Computed values

- tetragonal AlGeNi2 (space group P4/mmm): PBEsol (remark: doubtful: the cell and its end members may not have kept one structure) energy of mixing from NiAl and NiGe in the Pm-3m structure -16.15 meV/atom